Simulation summary

thermal ALD of Ir on Ir(211) from Ir(MeCp)(chd), then O3, then H2 (doses: 10 Pa for 2 s then 100 Pa for 10 s then 100 Pa for 10 s, with 5 s purges, chd: 1,3-cyclohexadiene) was studied in a mean-field microkinetic model on optB88-vdW//rev-vdW-DF2 (worse than guessing on published processes) (remark: this model missed its lab check; every site acts as a step edge in the model; the precursor already loosens a ligand as it lands; the model has no sink for the precursor's carbon, so any that stays limits growth; unlimited, CVD-like growth from an endless supply of gas, with solid C favoured), where its net number of Ir atoms deposited per unit area per cycle at 200 °C equals 130 atoms/nm².
Within LC-ωPBE-D3(BJ)/SMD//B3LYP-D4, Ge-O bond breaking by F⁻(aq) in SiGe modeled as a GeH₂(SiH₃)-OH cluster (3 further explicit waters, etchant at 1 mol/L, associative path) (remark: this method missed its lab check) is found to have a free energy ΔG of the reaction intermediate referenced to infinitely separated reactants (adduct, 25 °C) of 50.6 kJ/mol and a G(product complex) − G(separated reactants) at 25 °C of 87.5 kJ/mol.
SiCl₃I adsorbed on CoSi₂(110) exposing both Co and Si atoms was studied in optB88-vdW//rev-vdW-DF2 (remark: the same calculation in rev-vdW-DF2 missed its lab check on binding energies), where its free energy of adsorption with harmonic vibrational contributions at 200 °C and 10 Pa equals 0.50 eV, its free energy of adsorption with harmonic vibrational contributions at 300 °C and 10 Pa equals 0.75 eV and its free energy of adsorption with harmonic vibrational contributions at 400 °C and 10 Pa equals 1.00 eV.
The etch step (*O)2Si(OH)2 + HF(g) + H2O(g) → (*O)SiF(OH)2 + *OH + H2O(g) (HF breaking the Si-O back bond, with H2O as the proton's relay) on amorphous SiO2 with 4.1 OH per nm² (at a site where one Si atom starts bonded to O at 1.60, O at 1.63, O at 1.64, O at 1.64 Å, 1.45 nm² cell) was studied in RPBE//r2SCAN+rVV10 (remark: not checked against measurements; one patch of a glass that a learned potential made; one site of one small amorphous model; the surface is metastable, as it has a lower form), where its E_coads of both molecules before reaction (negative if bound) equals -0.85 eV, its energy change of reaction, separated reactants to products after desorption equals -0.18 eV, its ΔE_rxn (separated reactants → separated products, most favourable site found) equals -0.79 eV and its reaction energy to the adsorbed products, referenced to the separated reactants, excluding desorption equals -0.43 eV.
Within PBE0-D3(BJ)/SMD//B3LYP-D4 with 12 explicit outer waters, the stepwise complex formation equilibrium [CeF₃(H₂O)₄] + F⁻ ⇌ [CeF₄(H₂O)₃]⁻ + H₂O in aqueous medium (remark: the same calculation in ωB97M-V/SMD missed its lab check; the method's mean absolute error on like measurements is 3.3 log units) is found to have a common logarithm of the equilibrium binding constant at 25 °C of -1.0.
Ti on Hf's site next to Y on Hf's site in HfZrO4 [Pc] (polar orthorhombic phase, Hf and Zr in alternate (001) planes, charge 0, spin 1/2, about C1 symmetry, nucleus: Y with 7 O at 2.14 to 2.55 Å, part of the defect, 4.67 Å from the atom with the most spin) was studied in PBEsol on HSE06 geometries (remark: hardly checked against measurements for such a metal; a lower, rearranged state exists; the isotropic part lacks core polarization), where its ⁸⁹Y Fermi contact coupling a_iso equals -0.73 MHz and its Y-89 axial HFCC b (A∥ = a_iso + 2b) equals -0.98 MHz.
Ga at the Sn position in tetragonal rutile tin dioxide (charge +1, no free-carrier scattering, 1e20 defects/cm³, 300 K, relaxation-time approximation) was studied in r2SCAN + T-matrix and Boltzmann transport (remark: this method missed its lab check on dopants that give free carriers; the defect's scattering is probably a little low), where its phonon frequency at 50% thermal conductivity accumulation equals 2.5 THz and its phonon mean free path ℓ at which the normalised accumulated κ is 50% equals 59 nm.
Within RPBE ΔSCF on r2SCAN+rVV10 geometries, an F atom (bonded to C; F-C 1.35 Å; one of 2 alike) of intact adsorbed hexafluorobutadiene on clean, distorted cubic TaN(100) surface (coverage 0.65 per nm²) (remark: its lab check passed, but had no case like this; the thin slab distorts; the surface is metastable, as it has a lower form; the slab is probably too thin, so it may be 0.4 eV off; at best metastable, as a reacted form is lower) is found to have a binding energy of the F 1s photoemission line (zero at the Fermi level, calibrated using one measured line) of 687.16 eV.
Within rev-vdW-DF2, an ordered monolayer of the thiol C12H10S (R-SH → RS* + ½ H2, R = biphenyl-4-yl) on clean Co(0001) (3.81 molecules per nm², 2 per cell) (remark: this kind of calculation missed its lab check; such changes were mostly too negative) is found to have a change in work function after coating (Δφ) of -1.47 eV.
Within DFT (r2SCAN), dimolybdenum carbide (Mo₂C) [Pbcn] (ζ-Fe2N-type structure, axes a < c < b, in shear on (010) along [100], other stresses relaxed) is found to have a ΔV/V_0 at shear strain γ = 1.4% of 0.0 %, a ΔV/V_0 at shear strain γ = 3.5% of 0.1 %, a ΔV/V_0 at shear strain γ = 7% of 0.3 %, a ΔV/V_0 at shear strain γ = 10.5% of 0.6 % and a ΔV/V_0 at shear strain γ = 14% of 1.0 %.
gaseous Sc(OH)(OiPr)2 (name: hydroxodiisopropoxoscandium) was studied in G0W0@ωB97X-D3(BJ)//ωB97X-D3(BJ) (remark: not checked against measurements), where its ionization energy of occupied level 1, counted from the highest, degenerate levels grouped equals 9.7 eV, its ionization energy of occupied level 2, counted from the highest, degenerate levels grouped equals 10.1 eV, its ionization energy of occupied level 3, counted from the highest, degenerate levels grouped equals 11.2 eV, its ionization energy of occupied level 4, counted from the highest, degenerate levels grouped equals 12.6 eV, its ionization energy of occupied level 5, counted from the highest, degenerate levels grouped equals 12.8 eV and its ionization energy of occupied level 6, counted from the highest, degenerate levels grouped equals 13.3 eV.
Within DFT (r2SCAN), P substituting for Si at the C-core vacancy-type Frank partial dislocation in silicon carbide (SiC) [P6₃mc] (4H polytype, Burgers vector 1/4[0001], line along ⟨11-20⟩, fault plane (0001), lowest core structure found, one defect per 12.3 Å of line) (remark: this method missed its lab check in Si) is found to have a dislocation binding energy of the defect with charge +1, positive if attractive of 0.62 eV.
Within rev-vdW-DF2, the reaction RuCp2* → Ru(Cp)* + (Cp)* on Ru(10-15) precovered with 8.9 O per nm² (1.69 nm² cell) (remark: the layer has a lower arrangement that the search missed; the layer rearranges into a higher form than its reference, and a lower one may exist; the search may have missed a lower arrangement of the layer) is found to have a TS Ru···C distance (bond cleavage) of 2.83 Å, a TS imaginary mode frequency with a frozen slab (absolute value) of 53 1/cm, a net adsorbate charge at the transition state from Bader analysis of -0.04 e and a ZPE correction to E_a,fwd of -0.06 eV.
Within DD-r2SCAN, Mg at the Ge position in alpha-quartz germanium dioxide [P3₁21] (net spin 4 μB at charge +2 and 3 μB at charge +1, in a metastable form at charge +1) (remark: it has rearranged away from the named sites; the same atoms are lower as another defect; the spin is unsure; such values missed their lab check) is found to have a ΔE_rel at q = +2, initial geometry q = +1 of 1.30 eV, a Huang–Rhys factor in charge state +2, starting from the geometry of charge state +1 of 40, an effective harmonic phonon energy of the q = +2 potential energy curve in the +2/+1 configuration coordinate diagram of 27 meV, a ΔE_rel at q = +1, initial geometry q = +2 of 1.42 eV, a Huang–Rhys factor in charge state +1, starting from the geometry of charge state +2 of 37 and an effective harmonic phonon energy of the q = +1 potential energy curve in the +2/+1 configuration coordinate diagram of 33 meV.
An In atom (bonded to 5 O and 1 H; to 5 O without the defect; 1.94 Å from the defect) at an O vacancy with one H 3.4 Å away (charge -1; as H on metal; the missing O was bonded to 3 In and 1 Ga; the metals nearest to the vacant site are In at 1.5 Å, In at 2.0 Å, Ga at 2.2 Å, In at 3.3 Å and Ga at 3.6 Å) in amorphous In-Ga oxide (In:Ga = 1:1) was studied in DFT (r2SCAN) (remark: such values missed their lab check, which had only other elements; a learned potential made the glass; metals trap two of the electrons, and in HSE06 such forms are almost never as stable as charge +1), where its ¹¹⁵In NQCC (C_Q) equals 332 MHz and its EFG tensor asymmetry equals 0.51.
Within rev-vdW-DF2//r2SCAN+rVV10, the reaction Zn* + 2 Cl* + 2 HI(g) → Zn vacancy + ZnI2(g) + 2 HCl(g) at a top Zn atom (originally bonded to 4 Cl) on δ-ZnCl2(100) (1.82 nm² cell) (remark: r2SCAN+rVV10 missed its lab check on which materials etch) is found to have a net reaction energy per atom removed of 1.73 eV.
the first-formed intermediate in the aqueous reaction of HF with the Ta₂O₅ model cluster TaO(OH)₂-OTaO(OH)₂ that cleaves the tantalum–oxygen bond (6 further explicit waters, etchant at 1 mol/L, a path on which the metal first binds the new group; at this point: with the bond whole and a new group other than water on the metal) was studied in ωB97M-V/SMD//B3LYP-D4, where its Wiberg bond index of the Ta–O bond to the leaving group equals 0.92, its q_IAO(central Ta) equals 2.03 e, its IAO partial charge of the leaving oxygen atom equals -0.79 e and its Ta-F Wiberg bond order (new bond) equals 0.62.
Co at the Ti position in anatase titanium dioxide (charge -2, spin 3/2, about C2 symmetry, nucleus: O with 2 Ti at 1.83 to 1.91 Å and 1 Co at 2.03 Å, 2.03 Å from the atom with the most spin, mean of 2 alike) was studied in PBEsol on HSE06 geometries (remark: another electronic state than HSE06's), where its isotropic ¹⁷O HFCC equals -16.4 MHz, its ¹⁷O anisotropic HFCC A_aniso (A∥ = A_iso + 2A_aniso) equals -2.30 MHz, its quadrupolar coupling constant χ of oxygen-17 equals -1.35 MHz and its Voronoi spin population of the atom equals 0.053 electrons.
Within optB88-vdW//rev-vdW-DF2, the reaction SiH2Cl2* → SiH2Cl* + Cl* on Si-terminated MnP-type RhSi(011) (axes b < a < c) precovered with 4.4 PF3 per nm² (1.58 nm² cell) (remark: not checked against measurements) is found to have a surface reaction energy ΔE, each adsorbate in its own cell of -0.34 eV.
Within TASK on r2SCAN+rVV10 geometries, (001)-oriented polar orthorhombic Hf₀.₅Zr₀.₅O₂ (space group Pca2_1) between short-circuited titanium-terminated TiN(111) electrodes (8 cation planes thick, ordered alloy, rock-salt TiN strained to fit the film, abrupt single-domain model, polarization counted from cubic fluorite, with 1/2 O removed and 1/2 N added for each outermost cation at its top interface, polarized toward the top interface) (remark: not checked against measurements; the film became distorted at an interface) is found to have an E_z in the film (+z along the out-of-plane polarization) of -2.7 MV/cm.
A Ge vacancy (charge 0; 7.7 Å into the Si0.75Ge0.25 from the interface; nearest its centre are Ge at 2.0 Å, Si at 2.1 Å and Si at 2.1 Å) in a stack of SiO2 on Si0.75Ge0.25(001) strained to Si was studied in PBEsol on HSE06 geometries (remark: atoms' shifts narrowly missed their lab check; one small model of the interface; the alloy is an ordered stand-in), where its initial-state contribution to the defect-induced Ge 2p binding-energy shift of an atom 2.0 Å from the defect's center equals 0.17 eV, its defect-induced Si 2p XPS binding energy shift in the initial-state approximation for the one atom of the lower-valued of 2 types located 2.1 Å from the center of the defect equals 0.30 eV, its initial-state Si 2p BE shift due to the defect for the atom with the higher of 2 distinct values 2.1 Å from its center equals 0.46 eV, its initial-state contribution to the defect-induced Si 2p binding-energy shift of an atom 2.2 Å from the defect's center equals 0.23 eV, its initial-state contribution to the defect-induced Si 2p binding-energy shift of an atom 3.5 Å from the defect's center equals 0.27 eV and its change in Si 2p binding energy on introducing the defect (initial-state model, 2-atom average at 3.6 Å from the defect centre) equals 0.23 eV.
A surface In atom (bonded to 5 O, and to Cl of the adsorbate; 1.6 Å below the adsorbate-free surface's top heavy atom) beside reacted HCl (split into Cl (on In) and H (on O)) on In₂O₃(111) (bixbyite, fluorinated, bridging F at 3.4 nm⁻²) (coverage 0.56 per nm²) was studied in r2SCAN+rVV10 (remark: other products may be lower), where its minimum In–O bond length equals 2.07 Å, its maximum In–O bond length equals 2.28 Å and its d(In–Cl_ads) equals 2.63 Å.
A C atom (in C8H24N4Ta; bonded to 3 H and N; one of 8 alike) of the adsorbed product of the step Ta(NMe2)5 → Ta(NMe2)4* + NMe2* on clean (1̄11)-oriented monoclinic HfO₂ surface (coverage 0.76 per nm²) was studied in r2SCAN+rVV10 (remark: the product may have lower forms), where its minimum C–H bond length equals 1.09 Å, its maximum C–H bond length equals 1.10 Å, its length of the C–N bond equals 1.47 Å and its height z (z = 0 at the top heavy atom of the adsorbate-free surface) equals 2.0 Å.
A Ga atom (bonded to 4 O; 3.34 Å from the defect) at an O vacancy with two H 3.5 and 4.1 Å away (charge 0; as two H on metals; the missing O was bonded to 1 In and 2 Ga; the metals nearest to the vacant site are Ga at 2.0 Å, In at 2.0 Å, Ga at 2.3 Å, In at 3.0 Å and In at 3.5 Å) in amorphous In-Ga-O with In:Ga = 1:2 was studied in LAK on r2SCAN geometries (remark: such values missed their lab check; a learned potential made the glass), where its ⁷¹Ga quadrupole coupling constant (C_Q) equals -13.1 MHz.
Within r2SCAN+rVV10, a C atom (in C6H17N2OZr; bonded to 3 H and N; one of 2 alike) of the adsorbed product of the step O-Zr(NEtMe)3* + H2O → O-Zr(NEtMe)2(OH)* + HNEtMe (earlier: Zr(NEtMe)4 binds at O-H and loses NEtMe as HNEtMe) on hydroxylated hexagonal La2O3(0001), with 10.0 OH per nm² (coverage 0.83 per nm²) (remark: one of several forms of this termination; the surface is metastable, as it has a lower form; the product may have lower forms) is found to have a minimum C–H bond length of 1.09 Å, a maximum C–H bond length of 1.10 Å, a length of the C–N bond of 1.45 Å and a height z (z = 0 at the top heavy atom of the adsorbate-free surface) of 4.3 Å.
Within DFT (r2SCAN), a defect pair of Ag at the Zn position and S at the O position in B4 zinc oxide (charge 0, nearly C3v symmetry, local vibrational mode: the highest of 3, mainly a stretch of Ag-S, in a phonon gap) (remark: its lab check passed, but had no case like this) is found to have a harmonic wavenumber of 350 1/cm and an ω_harm (³²S → ³⁴S at the defect S atom) of 342 1/cm.
Within PBEsol on HSE06 geometries, a defect pair of B at the Si position and the H interstitial in hafnium silicate (HfSiO₄) [I4₁/amd] (charge +1, spin 1/2, about C1 symmetry, nucleus: Si with 4 O at 1.62 to 1.63 Å, 3.2 Å from the atom with the most spin) (remark: the isotropic part lacks core polarization) is found to have an isotropic ²⁹Si hyperfine parameter A_iso of 2.34 MHz and an anisotropic ²⁹Si hyperfine constant b (A∥ = a + 2b) of -0.25 MHz.
atomically adsorbed hydrogen on F-covered Mo₃Si(110) (Si-terminated, initial F coverage 8.9 per nm²) (1.35 nm² cell) was studied in RPBE//rev-vdW-DF2 (remark: the same calculation in rev-vdW-DF2 missed its lab check on clean surfaces; the surface itself rearranges), where its formation energy referenced to gas-phase H₂ equals -0.13 eV and its weakening of adsorption relative to the clean surface (positive if weaker) equals -0.20 eV.
CO₂ adsorbed on a freestanding MoS₂ monolayer with one S vacancy per 16 top-layer S sites (coverage 0.72 per nm², intact) was studied in ωB97M-V//r2SCAN+rVV10 (remark: not checked against measurements), where its adsorption energy, defined as E(adsorbate/surface) − E(surface) − E(free adsorbate) equals -0.23 eV.
layered hexagonal (held flat) AlN with Mg on 16.7% of the cation sites and Hf on 16.7% of the cation sites (clamped to the wurtzite phase's (0001) plane at -1% biaxial strain, one quasi-random Al32Mg8Hf8N48 cell) was studied in r2SCAN+rVV10, where its average Bader charge of Al equals 2.52 e, its average Bader charge of Mg equals 1.70 e, its average Bader charge of Hf equals 2.31 e and its average Bader charge of N equals -2.35 e.
A Zn atom (bonded to 4 O; 3.85 Å from the defect) at an O vacancy (charge 0; the missing O was bonded to 3 In; nearest metals In at 1.7 Å, In at 2.1 Å, In at 3.4 Å, In at 3.6 Å and In at 3.8 Å) in amorphous In-Zn oxide (In:Zn = 2:1) was studied in DFT (r2SCAN) (remark: such values missed their lab check; a learned potential made the glass; it may ionize in a larger cell), where its C_Q(⁶⁷Zn) equals 23.5 MHz and its EFG tensor asymmetry equals 0.23.
MgZnO₂ (Pmc21) with 6.25% of the O sites occupied by Cl (2.6×10²¹ cm⁻³) (ordered alloy, periodic array of neutral dopants, site beside 2 Mg and 2 Zn, at the undoped r2SCAN lattice, site symmetry m, no spin-orbit coupling) was studied in DFT (r2SCAN) (remark: not checked against measurements; another form is close in energy, and other methods may prefer it), where its relative band velocity at E_F (doped/undoped, with the dopant-array band-folding correction) equals 1, its unfolded spectral weight at the Fermi level equals 95 %, its Cl contribution to the band at the Fermi level equals 3.1 % and its fraction of the band on the replaced host atom prior to doping, at the Fermi surface equals 3.6 %.